Computed values

formula; space group; system; theory; density of states within about 0.2 eV of the Fermi level [states/eV per atom]; mean Fermi velocity [10⁵ m/s]; energy relative to the unstrained cell [meV/atom]; mean in-plane stress, positive in tension [GPa]
zirconium(IV) telluride (ZrTe2); P-3m1, #164; -1% isotropic strain within the (0001) plane; PBE+D3(BJ); 0.349; 5.678; 1.795; -0.898